Calculations on tetragonal Cd3Zn3S4Se2 (No. 115) with HISS yield a calculated widest gap near the Fermi level of 2.678 eV and a calculated gap between filled and empty levels of 2.678 eV.
With r2SCAN, we obtain for the (11-20) surface of Y2SnC (R-3m) (3.6 Å film) a work function of 2.69 eV.
With PBEsol, we obtain for Cl_{S} (site 3 of 4) in monoclinic Pb4Sn3S4Se3 (No. 8) (on 1 of 12 sublattice sites) a substitution energy of -0.21 eV.
Calculations on tetragonal SrAgGa6 (No. 123) with r2SCAN yield a density of 6.291 g/cm³, a mean distance to the nearest neighbour of 2.696 Å, a lattice constant a of 4.539 Å, a lattice constant c of 7.863 Å and a mean distance from Ga to its 5 nearest neighbours of 2.637 Å.
With HSE06, we obtain for the rhombohedral W6Ag(10-10) surface (No. 148) (6.9 Å thick film) (remark: doubtful: it includes the strain energy of another functional's geometry) a surface energy of 2.87 J/m².
With LDA, we obtain for the (110) surface of Sr4ZnIn3 (P4/mmm) (13.9 Å film) a work function of 2.34 eV.
Calculations on orthorhombic TiAlO3 (No. 62) with HSE06 yield a largest spin moment on one atom of 0.911 μB.
Calculations on neutral V_{Al} in hexagonal Ti2RuAl3 (No. 194) (relative to the pure elements, supercell of 36 atoms) with r2SCAN yield a defect formation energy of 2.50 eV.
Calculations on a neutral Rh-on-V antisite in VRh3 (P63/mmc) (24-atom cell, V-rich) with LDA (remark: doubtful: it includes the strain energy of another functional's geometry) yield a defect formation energy of 2.14 eV.
With LDA, we obtain for 1T-platinum diselenide a density of states within about 0.4 eV of the Fermi level of 0.268 states/eV per atom.
Calculations on the monoclinic Ga2PAs(010) surface (No. 11) (9.8 Å thick film) with r²SCAN+SOC yield an ionization potential of 5.15 eV.
Calculations on hexagonal ZrTiAs2 (No. 186) with HSE06 (remark: doubtful: it includes the strain energy of another functional's geometry) yield an energy of formation of -1.19 eV per atom.
With PBEsol, we obtain for C_{N} (3-fold site) in orthorhombic Hf3N2O3 (No. 36) (on 1 of 8 sublattice sites) a net spin moment of the cell of 1 μB and a largest spin moment on one atom of 0.453 μB.
Calculations on the (10-11) surface of Na2ThAs2 (P-3m1) (10.3 Å film) with MACE-MPA-0 (machine-learned potential) yield a surface energy of 1.06 J/m².
Calculations on the (010) surface of V3Se4 (C2/m) (8.3 Å film) with r2SCAN (remark: not the ground state; doubtful) yield an electron affinity of 4.96 eV.
Calculations on the rhombohedral CaAg2Ga(10-10) surface (No. 166) (5.2 Å thick film) with LDA (remark: doubtful: it includes the strain energy of another functional's geometry) yield a surface energy of 0.87 J/m².